Computed values

With r²SCAN, we obtain for BaSi₆ON₈ (Imm2) a theoretical density of 3.77 g/cm3, an energy above the convex hull of competing phases of -9 meV atom⁻¹ and an E_coh per atom of 5.99 eV per atom.
With r²SCAN, we obtain for TaNiBe (P4/nmm) a theoretical density of 11.23 g/cm3, an energy above the convex hull of competing phases of 180 meV atom⁻¹, an E_coh per atom of 5.66 eV per atom and a DOS(EF) of 0.78 per eV per atom.
With r²SCAN, we obtain for ScNiAs (F-43m) a theoretical density of 6.11 g/cm3, an energy above the convex hull of competing phases of 7 meV atom⁻¹ and an E_coh per atom of 4.92 eV per atom.
With r²SCAN, we obtain for GaS (C2/m) a theoretical density of 3.67 g/cm3, an energy above the convex hull of competing phases of 34 meV atom⁻¹ and an E_coh per atom of 3.64 eV per atom. Experiment gives GaS (P63/mmc) a density of 3.86 g/cm³ (298 K).
Calculations on Hf₂Zr₂N₅H (C2) with GGA-PBEsol yield a theoretical density of 8.90 g/cm3, an energy above the convex hull of competing phases of 28 meV atom⁻¹ and a DOS(EF) of 0.17 per eV per atom.
With r²SCAN+D4, we obtain for LuScC (R3m) a theoretical density of 6.77 g/cm3, an energy above the convex hull of competing phases of 13 meV atom⁻¹ and a DOS(EF) of 0.45 per eV per atom.
Calculations on SrBeSi (P63/mmc) with r²SCAN+rVV10 yield a theoretical density of 3.22 g/cm3, an E_coh per atom of 3.89 eV per atom and a DOS(EF) of 0.224 per eV per atom.
With r²SCAN+rVV10, we obtain for LuAgTe2 (P-421m) a theoretical density of 7.91 g/cm3, an energy above the convex hull of competing phases of 4 meV atom⁻¹ and an E_coh per atom of 4.16 eV per atom. In experiments on LuAgTe2 (trigonal, CuScS2 type, P3m1), the density is 8.06 g/cm³ (X-ray).